Calculated properties

Calculations on a C atom (bonded to 2 O and C) of intact adsorbed tBuCOOH on clean Co(0001) (1.19 nm⁻² coverage) with PBEsol ΔSCF on r2SCAN+rVV10 geometries (remark: not checked against measurements) yield a core-level C 1s binding-energy shift (relative to C bonded to 2 O and C in gaseous tBuCOOH, after adding the adsorbate-free surface's work function) of -2.07 eV.
Calculations on the Sn_C–Cᵢ pair in C (Fd3̄m) (charge -2, atom: C with 3 C at 1.32 to 1.38 Å and 1 Sn at 2.46 Å, part of the defect) with HSE06 ΔSCF on r2SCAN geometries (remark: such values missed their lab check; one k-point can split like atoms by about 0.3 eV) yield a core-level C 1s binding-energy shift (relative to the perfect crystal) of -7.61 eV.
With PBEsol ΔSCF on r2SCAN+rVV10 geometries, we obtain for a C atom (in C5H13InNO; bonded to 2 H and 2 C) of the adsorbed product of the step O-InMe(dmp)* + H2O → O-In(OH)(dmp)* + CH4 (earlier: InMe2(dmp) binds at O-H and loses Me as CH4; dmp = 3-dimethylaminopropyl) on hydroxylated w-ZnO(0001) with a bridging OH coverage of 5.6 nm⁻² (0.92 nm⁻² coverage) (remark: not checked against measurements; the slab has an unscreened polarization field; the product may have lower forms) a core-level C 1s binding-energy shift (relative to C bonded to 2 H and 2 C in gaseous InMe2(dmp)) of -1.64 eV.
With r2SCAN ΔSCF on r2SCAN+rVV10 geometries, we obtain for a C atom (bonded to 3 H and C) of intact adsorbed EtOH on bare β-Ga2O3(010) (coverage 0.73 per nm²) (remark: not checked against measurements; the surface is metastable, as it has a lower form) a core-level C 1s binding-energy shift (relative to C bonded to 3 H and C in gaseous EtOH) of 0.12 eV, an initial-state part of the C 1s shift (relative to C bonded to 3 H and C in gaseous EtOH) of 1.41 eV and a final-state (screening) part of the C 1s shift (relative to C bonded to 3 H and C in gaseous EtOH) of -1.29 eV.
Calculations on a C atom (bonded to 3 H and C; one of 2 alike) of intact adsorbed SiH3(NEt2) on amorphous HfO₂ with a surface OH density of 6.7 nm⁻² (0.84 nm⁻² coverage) with HSE06 ΔSCF on r2SCAN+rVV10 geometries (remark: not checked against measurements; one small patch, and a learned potential made the glass) yield a core-level C 1s binding-energy shift (relative to C bonded to 3 H and C in gaseous SiH3(NEt2)) of -1.02 eV.
With r2SCAN ΔSCF on r2SCAN+rVV10 geometries, we obtain for a C atom (in C5H7O2; bonded to O and 2 C; one of 2 alike) of reacted acetylacetone (enol) (split into C5H7O2 (on Zr) and H (on O)) on surface-hydroxylated m-ZrO₂(001) (7.5 OH_br/nm²) (0.93 nm⁻² coverage) (remark: not checked against measurements; other products may be lower) a core-level C 1s binding-energy shift (relative to C bonded to O and 2 C in gaseous Hacac, C-O 1.25 Å, C-C 1.43 to 1.50 Å) of -1.12 eV, an initial-state part of the C 1s shift (relative to C bonded to O and 2 C in gaseous Hacac, C-O 1.25 Å, C-C 1.43 to 1.50 Å) of 0.13 eV and a final-state (screening) part of the C 1s shift (relative to C bonded to O and 2 C in gaseous Hacac, C-O 1.25 Å, C-C 1.43 to 1.50 Å) of -1.25 eV.
With r2SCAN ΔSCF on r2SCAN+rVV10 geometries, we obtain for a C atom (bonded to 3 H and C; one of 4 alike) of intact adsorbed Hf(NEtMe)4 on beta-Si₃N₄ (0001) (clean surface) (0.67 nm⁻² coverage) (remark: not checked against measurements; the surface is metastable, as it has a lower form; partly dissociated, with a bond stretched by over 18%) a core-level C 1s binding-energy shift (relative to C bonded to 3 H and C in gaseous Hf(NEtMe)4) of 0.34 eV, an initial-state part of the C 1s shift (relative to C bonded to 3 H and C in gaseous Hf(NEtMe)4) of 1.31 eV and a final-state (screening) part of the C 1s shift (relative to C bonded to 3 H and C in gaseous Hf(NEtMe)4) of -0.97 eV.
With HSE06 ΔSCF on r2SCAN+rVV10 geometries, we obtain for a C atom (bonded to 3 H and O) of intact adsorbed MeOH on C-type (bixbyite) In₂O₃(111) without adsorbates (0.56 nm⁻² coverage) (remark: not checked against measurements) a core-level C 1s binding-energy shift (relative to C bonded to 3 H and O in gaseous MeOH) of -0.49 eV.
With PBEsol ΔSCF on r2SCAN+rVV10 geometries, we obtain for a C atom (bonded to 2 H and C, and to Ge of the surface; one of 2 alike) of intact adsorbed C2H4 on bare Ge(100), with buckled dimers (p(2×2)) (coverage 0.78 per nm²) (remark: not checked against measurements) a core-level C 1s binding-energy shift (relative to C bonded to 2 H and C in gaseous C2H4) of -2.31 eV.
Calculations on a C atom (in C6H18Cl2GeSbSi2; bonded to 3 H and Si; one of 6 alike) of the adsorbed product of the step O-GeCl3* + Sb(SiMe3)3 → O-GeCl2(Sb(SiMe3)2)* + SiMe3Cl (earlier: GeCl4 binds at O-H and loses Cl as HCl) on SiO₂(101) (α-cristobalite, single SiOH: 4.9 nm⁻²) (0.61 nm⁻² coverage) with PBEsol ΔSCF on r2SCAN+rVV10 geometries (remark: not checked against measurements; the product may have lower forms; less sure, as electrons probably drifted into a level that the hole pulls down) yield a core-level C 1s binding-energy shift (relative to C bonded to 3 H and Si in gaseous Sb(SiMe3)3) of 0.17 eV.
Calculations on C on Si's site next to Ga on Si's site in 4H-SiC (P63mc) (4H polytype, charge -1, on the Si site with 4 C at 1.89 to 1.90 Å and the Si site with 4 C at 1.88 to 1.89 Å, atom: C with 4 C at 1.63 to 1.69 Å, part of the defect) with r2SCAN ΔSCF (remark: such values missed their lab check) yield a core-level C 1s binding-energy shift (relative to the mean over C's sites in the perfect crystal) of 2.93 eV, an initial-state part of the C 1s shift (relative to the mean over C's sites in the perfect crystal) of 3.11 eV and a final-state (screening) part of the C 1s shift (relative to the mean over C's sites in the perfect crystal) of -0.18 eV.
With HSE06 ΔSCF on r2SCAN+rVV10 geometries, we obtain for a C atom (in C2H5S; bonded to 3 H and C) of reacted EtSH (split into C2H5S (on Si) and H (on Si)) on clean Si(111)-(2×2) adatom–rest-atom surface (0.65 nm⁻² coverage) (remark: not checked against measurements; the real surface's full reconstruction is left out; other products may be lower) a core-level C 1s binding-energy shift (relative to C bonded to 3 H and C in gaseous EtSH) of -1.49 eV.
Calculations on a C atom (bonded to O and 2 C, and to Ru of the surface; C-O 1.30 Å, C-C 1.46 to 1.49 Å, C-surface Ru 2.48 Å) of intact adsorbed Ru(acac)3 on clean Ru(0001) (0.63 nm⁻² coverage) with r2SCAN ΔSCF on r2SCAN+rVV10 geometries (remark: not checked against measurements; partly dissociated, with a bond stretched by over 18%) yield a core-level C 1s binding-energy shift (relative to C bonded to 4 H in gaseous CH4, after adding the adsorbate-free surface's work function) of 0.19 eV, an initial-state part of the C 1s shift (relative to C bonded to 4 H in gaseous CH4, after adding the adsorbate-free surface's work function) of 4.60 eV and a final-state (screening) part of the C 1s shift (relative to C bonded to 4 H in gaseous CH4, after adding the adsorbate-free surface's work function) of -4.41 eV.
With r2SCAN ΔSCF on r2SCAN+rVV10 geometries, we obtain for a C atom (bonded to H, O and 2 C) of intact adsorbed AlMe2(OiPr) on am-Al₂O₃ with a surface F concentration of 7.2 at./nm² (0.90 nm⁻² coverage) (remark: not checked against measurements; one small patch, and a learned potential made the glass; the surface is metastable, as it has a lower form; a bond of the surface opens) a core-level C 1s binding-energy shift (relative to C bonded to H, O and 2 C in gaseous AlMe2(OiPr)) of 0.84 eV, an initial-state part of the C 1s shift (relative to C bonded to H, O and 2 C in gaseous AlMe2(OiPr)) of 1.62 eV and a final-state (screening) part of the C 1s shift (relative to C bonded to H, O and 2 C in gaseous AlMe2(OiPr)) of -0.78 eV.
Calculations on a C atom (in C2H5O; bonded to 3 H and C) of reacted EtOH (split into C2H5O (on Ti) and H (on Ti)) on clean Ti(0001) (0.84 nm⁻² coverage) with RPBE ΔSCF on r2SCAN+rVV10 geometries (remark: not checked against measurements; other products may be lower) yield a core-level C 1s binding-energy shift (relative to C bonded to 3 H and C in gaseous EtOH, after adding the adsorbate-free surface's work function) of -1.19 eV.
With r2SCAN ΔSCF on r2SCAN+rVV10 geometries, we obtain for a C atom (bonded to 2 C and O, and to Al of the surface) of intact adsorbed hexafluoroacetylacetone (enol) on bare Al(111) (coverage 0.91 per nm²) (remark: not checked against measurements) a core-level C 1s binding-energy shift (relative to C bonded to O and 2 C in gaseous Hhfac, 1.31, 1.36 and 1.52 Å from its heavy neighbours, after adding the adsorbate-free surface's work function) of -4.08 eV, an initial-state part of the C 1s shift (relative to C bonded to O and 2 C in gaseous Hhfac, 1.31, 1.36 and 1.52 Å from its heavy neighbours, after adding the adsorbate-free surface's work function) of -1.53 eV and a final-state (screening) part of the C 1s shift (relative to C bonded to O and 2 C in gaseous Hhfac, 1.31, 1.36 and 1.52 Å from its heavy neighbours, after adding the adsorbate-free surface's work function) of -2.55 eV.
With CCSD(T) with a fixed core hole on r2SCAN+rVV10 geometries, we obtain for a C atom (bonded to H and 2 C; C-C 1.34 to 1.50 Å; one of 2 alike) of gaseous 1,3-cyclohexadiene (chd) (single molecule in vacuum) a core-level C 1s binding-energy shift (relative to C bonded to 4 H in gaseous CH4) of -0.78 eV.
Calculations on a C atom (bonded to O and Fe; the higher in binding energy of 2 such; one of 2 alike) of gaseous pentacarbonyliron (Fe(CO)5) (isolated molecule) with all-electron r2SCAN ΔSCF on r2SCAN+rVV10 geometries yield a core-level C 1s binding-energy shift (relative to C bonded to 4 H in gaseous CH4) of 3.36 eV.
Calculations on a C atom (bonded to 3 H and C; one of 4 alike) of intact adsorbed Hf(NEtMe)4 on clean Ir(111) (0.63 nm⁻² coverage) with PBEsol ΔSCF on r2SCAN+rVV10 geometries (remark: not checked against measurements; the hole is probably overscreened in this small cell; a charge-transfer final state, so the main line may lie higher) yield a core-level C 1s binding-energy shift (relative to C bonded to 3 H and C in gaseous Hf(NEtMe)4, after adding the adsorbate-free surface's work function) of 0.59 eV.
Calculations on a C atom (in C2H5; bonded to 3 H and C) of reacted AlEt3 (split into C4H10Al (on Cu and O) and C2H5O (with O from the slab, with no bond to the surface)) on bare Cu2O(111) (coverage 0.81 per nm²) with r2SCAN ΔSCF on r2SCAN+rVV10 geometries (remark: not checked against measurements; another termination may be more stable; the surface is metastable, as it has a lower form; other products may be lower) yield a core-level C 1s binding-energy shift (relative to C bonded to 3 H and C in gaseous AlEt3) of -0.35 eV, an initial-state part of the C 1s shift (relative to C bonded to 3 H and C in gaseous AlEt3) of 1.12 eV and a final-state (screening) part of the C 1s shift (relative to C bonded to 3 H and C in gaseous AlEt3) of -1.47 eV.
Calculations on a C atom (bonded to 3 H and C; one of 2 alike) of intact adsorbed iPrOH on bare Pt(111) (coverage 0.94 per nm²) with RPBE ΔSCF on r2SCAN+rVV10 geometries (remark: not checked against measurements) yield a core-level C 1s binding-energy shift (relative to C bonded to 3 H and C in gaseous iPrOH, a mean over 2 such atoms, after adding the adsorbate-free surface's work function) of -0.93 eV.
Calculations on a C atom (bonded to 4 Si at 1.85 to 2.15 Å; 3.0 Å from the defect's centre; 3.8 Å into the 4H-SiC from the interface) at a C vacancy (charge -2; 6.9 Å into the 4H-SiC from the interface) in a stack of SiO2 on 4H-SiC(11-20) with HSE06 ΔSCF (remark: atoms' shifts narrowly missed their lab check; one small model of the interface) yield a core-level C 1s binding-energy shift (relative to the mean line inside the 4H-SiC without the defect) of -1.39 eV.
Calculations on a C atom (bonded to 3 H and C; one of 6 alike) of intact adsorbed SiH2(NHtBu)2 on bare CoSi2(111), ending in a Si-Co-Si trilayer (coverage 0.91 per nm²) with PBEsol ΔSCF on r2SCAN+rVV10 geometries (remark: not checked against measurements; at best metastable, as a reacted form is lower) yield a core-level C 1s binding-energy shift (relative to C bonded to 3 H and C in gaseous SiH2(NHtBu)2, after adding the adsorbate-free surface's work function) of -0.54 eV.
With HSE06 ΔSCF on r2SCAN+rVV10 geometries, we obtain for a C atom (in C2H3O2; bonded to 2 O and C) of the adsorbed product of the step OH* + AcOH → OAc* + H2O on hydroxylated rutile SnO2(110), with 4.7 terminal OH and 4.7 bridging OH per nm² (coverage 0.78 per nm²) (remark: not checked against measurements; the product may have lower forms) a core-level C 1s binding-energy shift (relative to C bonded to 2 O and C in gaseous AcOH) of -1.26 eV.